{"formula": "Fe2MoO6", "sg": "Pm", "xc": "r²SCAN+U", "volume [Å³ per atom]": 13.7}
{"formula": "Fe7Co3Al10", "sg": "P2/m", "xc": "DFT-PBEsol", "volume [Å³ per atom]": 11.4}
{"formula": "Tl4HgPdSe4", "sg": "I-4", "xc": "r²SCAN+rVV10", "volume [Å³ per atom]": 28.2}
{"formula": "CuZn3O3", "sg": "P21212", "xc": "DFT-r2SCAN", "volume [Å³ per atom]": 11.7}
{"formula": "Li3MnAl3O7", "sg": "R3m", "xc": "r²SCAN+U", "volume [Å³ per atom]": 8.6}
{"formula": "Co3Ni3C", "sg": "P-3m1", "xc": "DFT-PBEsol", "volume [Å³ per atom]": 9.9}
{"formula": "HgCdPoTe", "sg": "Pbam", "case": "spin-unpolarized", "xc": "r²SCAN+rVV10", "volume [Å³ per atom]": 35.1}
{"formula": "Mo3Mn", "sg": "P4/nmm", "xc": "DFT-r2SCAN", "volume [Å³ per atom]": 15.2}
{"formula": "dibarium ferrite (Ba2Fe2O5)", "sg": "Cmcm", "xc": "DFT-r2SCAN", "volume [Å³ per atom]": 18.6}
{"formula": "WMo2N3", "sg": "P63/mcm", "xc": "DFT-r2SCAN", "volume [Å³ per atom]": 10.0}
{"formula": "silver metagermanate (Ag2GeO3)", "sg": "Aem2", "xc": "DFT-r2SCAN", "volume [Å³ per atom]": 15.1}
{"formula": "LiAlB4C4", "sg": "P21/c", "xc": "DFT-r2SCAN", "volume [Å³ per atom]": 8.3}